Calculated properties

- CdHgTe4Zn2 (space group No. 8), (010)-oriented surface, film thickness 11.1 Å: r2SCAN+D3(BJ)-ATM surface energy σ 0.30 J/m2
- Cd4HgS4Se (space group Imm2), (010) surface, 4.2 Å film: DFT-r2SCAN surface energy σ 0.33 J/m2
- InGa3BP5 (space group R3m), (11-20) surface, 5.7 Å film: DFT-PBEsol (remark: doubtful: the cells may differ in a second way, such as a distortion that only some of them made, so their differences needn't come from the stated change) surface energy σ 0.63 J/m2
- CuScZr4 (space group No. 123), (110)-oriented surface, film thickness 8.9 Å: DFT-HSE06 (remark: doubtful: it includes the strain energy of another functional's geometry) surface energy σ 1.51 J/m2